Simulation summary

A sheet of MnS2 [P63mc] (2 layers) was studied in MS1, where its electron affinity χ equals 5.59 eV.

Within DFT-LDA, the MgCd4SeTe4 (010) surface [Cm, no. 8] (9.1 Å film) is found to have an electron affinity χ of 4.20 eV.

A (110) surface slab of Cs2TlMnCl6 (about 8 Å thick (on the ordered crystal's own axes), with F for the outermost Cl) was studied in HSEsol, where its electron affinity χ equals 4.00 eV.

the Ge5Si (010) surface [P21/m, no. 11] (6.0 Å film, hydrogen-capped) was studied in SCAN, where its electron affinity χ equals 3.16 eV.

Within r²SCAN+D3(BJ), the (100) surface of K2NiF4-type Ca2SiO4 [I4/mmm] (5.3 Å film) is found to have an electron affinity χ of 1.44 eV.

Within GGA-PBEsol, the (001) surface of GaP [P42/mnm] (7.7 Å film) is found to have an electron affinity χ of 4.09 eV. In the lab, GaP (F-43m) shows an electron affinity of 4 eV (300 K).

A two-dimensional crystal of HfZrSe3Te [C2/m, no. 12] (2 layers) was studied in HISS, where its electron affinity χ equals 5.07 eV.

Within optB88-vdW, a (100) slab of okayamalite (Ca2B2SiO7) (7.1 Å film) is found to have an electron affinity χ of 1.69 eV.

Within optB88-vdW, the K2Cd3SnP4 (010) surface [Cm, no. 8] (8.6 Å film) is found to have an electron affinity χ of 3.80 eV.

A sheet of Mo2STe3 [C2/m] (4 layers) was studied in HSE06 hybrid DFT, where its electron affinity χ equals 3.68 eV.

A two-dimensional crystal of SrBiSe2F was studied in HSE06 hybrid DFT (remark: doubtful: the cell's symmetry or starting geometry may have kept it from a lower structure), where its electron affinity χ equals 4.28 eV.

Within vdW-DF-C09, the orthorhombic KCNS (010) surface (16.4 Å film) is found to have an electron affinity χ of 1.67 eV.

A S_Se center (site 1 of 3) in a sheet of ordered WSe1.5Te0.5 (8.33% S) was studied in mBEEF (remark: doubtful), where its electron affinity χ equals 5.33 eV.

Within HSE06 hybrid DFT, a sheet of Ag2WSe4 [I-42m] (2 layers) is found to have an electron affinity χ of 3.90 eV.

the Pb3S2Se (010) surface [P21/m, no. 11] (12.0 Å film) was studied in WC, where its electron affinity χ equals 3.22 eV.

A (110) slab of elemental silicon (Si) [C2/m, no. 12] (10.8 Å film, hydrogen-capped) was studied in r²SCAN+rVV10, where its electron affinity χ equals 3.37 eV.

Within TASK, the Rb2PoBr6 (111) surface [Fm-3m, no. 225] (6.2 Å film) is found to have an electron affinity χ of 3.05 eV.

The (010) surface of AgGaTe2 [P21/c] (12.2 Å film) was studied in DFT-LDA, where its electron affinity χ equals 4.39 eV.

The (11-20) surface of HgZn3S3Se [R3m] (5.9 Å film) was studied in GGA-PBEsol, where its electron affinity χ equals 4.07 eV.

Within HSE06 hybrid DFT, the chalcopyrite-ordered In0.5Ga0.5As (110) surface (10.4 Å film) is found to have an electron affinity χ of 3.86 eV.

the Mg2HgZnS4 (100) surface [I-42m, no. 121] (14.2 Å film) was studied in HISS+SOC, where its electron affinity χ equals 3.60 eV.

Within r²SCAN+D3(BJ), a two-dimensional crystal of TaOI2 [C2/m, no. 12] (2 layers) is found to have an electron affinity χ of 4.06 eV.

A (110) surface slab of zirconium(IV) oxide (ZrO2) (about 7 Å thick, with Se for the outermost O) was studied in mBEEF, where its electron affinity χ equals 4.78 eV.

The (100) surface of CdHg2STe2 [Imm2] (8.9 Å film) was studied in GGA-PBEsol, where its electron affinity χ equals 4.59 eV.